Q: What does r2SCAN give for GaSc₃N(100) in Pm-3m, #221 (Sc₂N-terminated, with ScGa beneath)?
A: The WF is 3.36 eV.

Q: What does r2SCAN give for In₅YCa₄(001) in P4/mmm, #123 (Ca-terminated, with In, Ca, In, Ca, In and Y beneath)?
A: The WF is 2.76 eV.

Task: estimate the r2SCAN result for Ti₂ZrN₄(100) in Cmcm, #63 (Ti2ZrN4-terminated, with Ti2ZrN4 beneath).
Answer: WF 5.09 eV

Task: estimate the r2SCAN result for the (10-11) surface of LaMg2Ni9 in R-3m (ending in Ni over Mg).
Answer: WF 3.93 eV

Task: estimate the r2SCAN result for the (001) surface of Li2Nd2Si3 in Cmcm (ending in Li over Si).
Answer: WF 3.65 eV

Task: estimate the r2SCAN+rVV10 result for the (010) surface of Ag2HgSnTe2Se2 in Fmm2 (ending in HgSnSe2 over Ag2Te2).
Answer: WF 5.34 eV

Q: What does r2SCAN give for the (100) surface of Zr2N in P42/mnm (ending in Zr over N)?
A: The WF is 3.41 eV.

Task: estimate the r2SCAN result for the (10-11) surface of Mn3Al9Si in P63/mmc (ending in 2 Al over Al).
Answer: WF 4.42 eV

Task: estimate the r2SCAN result for ErB₂C₂(001) in P4/mbm, #127 (B₂C₂-terminated, with Er beneath).
Answer: WF 5.53 eV

Q: What does r2SCAN give for NbS(21-31) in P-6m2, #187 (S-terminated, with Nb beneath)?
A: The WF is 4.64 eV.

Task: estimate the r2SCAN result for In₄MgCa₅(001) in P4/mmm, #123 (Ca-terminated, with In, Ca, In, Ca and In beneath).
Answer: WF 2.81 eV

Q: What does r2SCAN give for the (110) surface of YPtSb in F-43m (ending in YPtSb over YPtSb)?
A: The WF is 3.61 eV.

Q: What does r2SCAN give for GaPdSc(100) in Pnma, #62 (Sc-terminated, with Sc beneath)?
A: The WF is 2.69 eV.

Q: What does r2SCAN give for Ni₅EuAs₃(001) in Cmcm, #63 (terminated by half a plane of Ni, with EuAs beneath)?
A: The WF is 3.43 eV.

Q: What does r2SCAN give for Cu₂ErSi₂(101) in I4/mmm, #139 (Cu-terminated, with Si beneath)?
A: The WF is 4.85 eV.

Q: What does r2SCAN give for the (100) surface of Pu2C3 in I-43d (ending in half a plane of C over Pu2C)?
A: The WF is 2.71 eV.

Q: What does r2SCAN give for CuGePS(10-11) in R3m, #160 (terminated by half a plane of S, with Cu beneath)?
A: The WF is 5.59 eV.

Q: What does r2SCAN give for NiLiH₃(110) in Pm-3m, #221 (LiNiH-terminated, with 2 H beneath)?
A: The WF is 4.14 eV.

Q: What does r2SCAN give for AlTh₂H₄(310) in I4/mcm, #140 (H-terminated, with Th beneath)?
A: The WF is 3.11 eV.

Task: estimate the r2SCAN result for the (100) surface of Ho2Pd2In in P4/mbm (ending in Pd over Ho).
Answer: WF 3.73 eV

Task: estimate the r2SCAN result for Ge₇Si₂₅(010) in P1, #1 (Ge₂Si₆-terminated, with Ge₂Si₆ and GeSi₇ beneath).
Answer: WF 4.81 eV

Task: estimate the r2SCAN result for Al₃₀Mg₂₃(0001) in R-3, #148 (Mg-terminated, with 3 Al beneath).
Answer: WF 3.79 eV

Q: What does r2SCAN give for Al₁₃Mn₂(010) in P-1, #2 (Al-terminated, with MnAl₂ beneath)?
A: The WF is 4.19 eV.

Q: What does r2SCAN give for the (110) surface of Sc2MgSi2 in P4/mbm (ending in 2 Mg over Sc)?
A: The WF is 3.72 eV.

Q: What does r2SCAN give for FeHfP(100) in Pnma, #62 (Hf-terminated, with Hf beneath)?
A: The WF is 3.78 eV.

Q: What does r2SCAN give for InAgCuY(111) in F-43m, #216 (terminated by half a plane of Cu, with In beneath)?
A: The WF is 4.24 eV.

Task: estimate the r2SCAN result for Be₂Mn(0001) in P6₃/mmc, #194 (Mn-terminated, with Be beneath).
Answer: WF 4.53 eV

Task: estimate the r2SCAN result for NiMn₂VP₂(001) in Pmc2₁, #26 (Mn-terminated, with Ni beneath).
Answer: WF 3.76 eV

Task: estimate the r2SCAN result for delta-TaN(331) in Fm-3m, #225 (terminated by half a plane of Ta, with N beneath).
Answer: WF 4.01 eV
In the lab, TaN (phase not stated) shows a work function of 4.3 eV (film, approximate, gate metal).

Task: estimate the r2SCAN result for InY₃O(100) in Pm-3m, #221 (YIn-terminated, with Y₂O beneath).
Answer: WF 2.95 eV

Task: estimate the r2SCAN result for the (100) surface of NaAlGe in P4/nmm (ending in half a plane of NaAlGe over NaAlGe).
Answer: WF 3.22 eV

Task: estimate the r2SCAN result for the (110) surface of WMo3 in Fm-3m (ending in WMo3 over WMo3).
Answer: WF 4.63 eV